First-principles data

crystal & space group & system & method & remark & result \\
\hline
MoNi2Zn(110) & No. 123 & 9.3 Å film & DFT-r2SCAN & - & mean nearest-neighbour distance 2.490 Å; distance between the top and bottom atomic planes of the slab 7.732 Å; minimum distance between any two atoms 2.416 Å \\
CoNi3Mn4 & No. 229 & - & DFT-PBEsol & - & DOS within ~0.4 eV of E_F 0.734 states/eV per atom; spin polarization around the Fermi energy -2.53 %; largest single-site spin moment (m_max) 3.366 Bohr magnetons \\
IrCuZnGa & I-4m2 & (100) surface, 3.8 Å film & r²SCAN+SOC & - & specific surface energy 1.41 J m-2 \\
Hf2S3Se & P21/m & - & HSE06+D3(BJ) & - & calculated largest E_g near the Fermi energy 1.597 eV; calculated energy gap between occupied and unoccupied states 1.597 eV \\
WMoS2Te2 & No. 6 & tellurium-site antimony (site 2 of 4), 1 in 8 & optB88-vdW & doubtful: it includes the strain energy of another functional's geometry & substitution energy E_sub 1.07 eV \\
Ba2CoAgN & No. 123 & neutral missing cobalt atom, 30-atom cell & DFT-r2SCAN & doubtful & DOS within ~0.4 eV of E_F 0.413 states/eV per atom; spin polarization around the Fermi energy -1.77 %; total spin magnetic moment of the cell 2.21 Bohr magnetons; largest single-site spin moment (m_max) 1.381 Bohr magnetons \\
pyrite-type CdO2 & - & oxygen-site nitrogen, 1 in 16 & GAM & - & total spin magnetic moment of the cell 1 Bohr magnetons; largest single-site spin moment (m_max) 0.410 Bohr magnetons \\
La3Cu(100) & No. 62 & 3.5 Å film & r²SCAN+SOC & doubtful: it includes the strain energy of another functional's geometry & specific surface energy 0.99 J m-2 \\
IrCo2Ni & No. 123 & - & OFR2 & - & DOS within ~0.4 eV of E_F 1.171 states/eV per atom; spin polarization around the Fermi energy -23.32 %; largest single-site spin moment (m_max) 1.795 Bohr magnetons \\
Ge5Si5C2 & P1 & neutral Ge vacancy (site 1 of 5), 48-atom cell & DFT-r2SCAN & - & mean outward relaxation of the nearest neighbours around the defect -0.493 Å; largest displacement magnitude among host-lattice atoms 1.173 Å \\
LaScRhSi2 & No. 119 & - & vdW-DF-cx & - & DOS within ~0.4 eV of E_F 0.442 states/eV per atom \\
CaLaNi4In2 & No. 25 & neutral missing calcium atom, 32-atom cell & DFT-r2SCAN & - & DOS within ~0.4 eV of E_F 0.761 states/eV per atom \\
Ir3Co(100) & No. 44 & 6.7 Å film & PBEsol+DMFT & - & long-time d-shell moment in the paramagnet (maximum over sites) 1.246 Bohr magnetons; maximum equal-time d-shell moment 1.785 Bohr magnetons; quasiparticle mass enhancement factor m*/m_b 1.718 \\
Pt2NiCuAl6 & P3m1 & Ge substituting for Al (next to 3 Cu and 3 Pt), 1 in 24 & DFT-HSE06 & - & substitution energy E_sub 1.40 eV \\
BaBi2O4 & No. 12 & two-dimensional structure, 1 layer & rev-vdW-DF2 & - & electron affinity χ 1.51 eV \\
NbGe2 & No. 181 & - & DFT-HSE06 & - & DOS within ~0.2 eV of E_F 0.334 states/eV per atom \\
ScCuO2 & - & (11-20)-oriented film, about 10 Å thick & DFT (LDA) & - & calculated energy band gap 2.29 eV \\
ZrTaN3(100) & No. 62 & 8.6 Å film & DFT-r2SCAN & - & electron affinity χ 4.64 eV \\
TiTaAl & No. 194 & - & EAM (force field) & - & lowest q = 0 optical phonon frequency ν_opt (minus sign if imaginary) -56.10 1/cm \\
CaBiS2Br(110) & No. 12 & 7.7 Å film & DFT (LDA) & - & calculated direct band gap 2.133 eV \\
ZrTaAlC(10-10) & No. 186 & 13.7 Å film & DFT-r2SCAN & - & workfunction 3.95 eV \\
MgO2 & No. 205 & oxygen-site selenium, 1 in 32 & BLYP & doubtful: it includes the strain energy of another functional's geometry & substitution energy E_sub 3.40 eV \\
Sr6GeN2(010) & No. 12 & 5.3 Å film & r²SCAN+D3(BJ) & - & DOS within ~0.2 eV of E_F 0.418 states/eV per atom \\
ZrTi2SnS8 & No. 156 & sulfur-site arsenic (site 2 of 8), 1 in 24 & r²SCAN+D3(BJ) & - & substitution energy E_sub 3.04 eV \\